{"formula": "Pt3In7", "sg": "Im-3m", "case": "manganese atom occupying a platinum lattice site (MnPt), substitution level 1/12", "xc": "hybrid DFT (HSE06)", "remark": "doubtful: it includes the strain energy of another functional's geometry", "energy of substitution [eV]": 2.43}
{"formula": "orthorhombic Ba2SiO4", "case": "iron atom occupying a silicon lattice site (FeSi), substitution level 1/4", "xc": "hybrid DFT (HSE06)", "remark": "doubtful", "energy of substitution [eV]": 6.00}
{"formula": "PuGa3", "sg": "P63/mmc", "case": "aluminum atom occupying a gallium lattice site (AlGa), substitution level 1/18", "xc": "DFT (r2SCAN)", "remark": "not the ground state; doubtful: it includes the strain energy of another functional's geometry", "energy of substitution [eV]": -0.27}
{"formula": "rock-salt HfC", "sg": "Fm-3m", "case": "Br substituting for C, 1 in 16", "xc": "hybrid DFT (HSE06)", "energy of substitution [eV]": 2.50}
{"formula": "MgYCu2", "sg": "Fm-3m", "case": "lanthanum atom occupying an yttrium lattice site (LaY), substitution level 1/8", "xc": "DFT (PBEsol)", "energy of substitution [eV]": 0.31}
{"formula": "MnGaGe", "sg": "P4/nmm", "case": "vanadium atom occupying a manganese lattice site, substitution level 1/8", "xc": "DFT (r2SCAN)", "remark": "doubtful: it includes the strain energy of another functional's geometry", "energy of substitution [eV]": -0.81}
{"formula": "Cd2GeAs4", "sg": "Pnma", "case": "palladium atom occupying a cadmium lattice site (PdCd), substitution level 1/8", "xc": "DFT (r2SCAN)", "energy of substitution [eV]": 0.45}
{"formula": "Ga2Te5", "sg": "I4/m", "case": "Sn substituting for Te (4-fold site), 1 in 20", "xc": "r2SCAN+rVV10", "energy of substitution [eV]": -0.17}
{"formula": "TlSbP2S6", "sg": "P21", "case": "selenium atom occupying a sulfur lattice site (SeS) (site 4 of 6), substitution level 1/24", "xc": "DFT (LDA)", "remark": "doubtful: it includes the strain energy of another functional's geometry", "energy of substitution [eV]": 0.50}
{"formula": "GaAl3As2Sb2", "sg": "P-4m2", "case": "Si substituting for Ga, 1 in 4", "xc": "r2SCAN-L", "remark": "doubtful: it includes the strain energy of another functional's geometry", "energy of substitution [eV]": 1.67}
{"formula": "Pb3Cd4S5Se2", "sg": "P1", "case": "aluminum atom occupying a lead lattice site (AlPb) (site 3 of 3), substitution level 1/6", "xc": "DFT (r2SCAN)", "remark": "doubtful: it includes the strain energy of another functional's geometry", "energy of substitution [eV]": 0.06}
{"formula": "Al8PAs6Sb", "sg": "Pmm2", "case": "tin atom occupying a phosphorus lattice site (SnP), substitution level 1/4", "xc": "TM", "remark": "doubtful: it includes the strain energy of another functional's geometry", "energy of substitution [eV]": 2.39}